Calculated properties

With DFT-r2SCAN, we obtain for Sn<sub>3</sub>Eu [Pm-3m, No. 221] (remark: not the ground state; doubtful) a D(E) averaged from about 0.2 eV below to about 0.2 eV above E<sub>F</sub> of 0.450 states/eV per atom and a mean carrier speed at the Fermi energy of 4.302 10⁵ m/s.
Calculations on Zr2AgC [P63/mmc] with SCAN yield a D(E) averaged from about 0.2 eV below to about 0.2 eV above E<sub>F</sub> of 0.777 states/eV per atom.
With DFT-PBE, we obtain for ordered Zr<sub>0.4</sub>Ti<sub>0.6</sub>N [I4/mmm, No. 139] (under biaxial strain of +0.75% in the (001) plane) a D(E) averaged from about 0.2 eV below to about 0.2 eV above E<sub>F</sub> of 0.443 states/eV per atom, an E<sub>strained</sub> − E<sub>unstrained</sub> of 2.320 meV per atom and a direction-averaged in-plane stress σ<sub>ip</sub> (positive for tension) of 4.275 GPa.
With DFT (LDA), we obtain for a sheet of Sn2GeTe4Se2 a D(E) averaged from about 0.2 eV below to about 0.2 eV above E<sub>F</sub> of 0.444 states/eV per atom.